Simulation summary

crystal  theory  remark  electron barrier [eV]  hole barrier [eV]
6H-SiC(0001) with a V2C overlayer  r2SCAN with HSE06 band edges  this method failed its lab check  1.06  1.84
P63/mcm Zr5Ge3(0001) on P63/mmc WS2(0001)  r2SCAN+rVV10 with HSE06 band edges  this method failed a lab check: a barrier's change between two metals on one substrate  0.45  1.05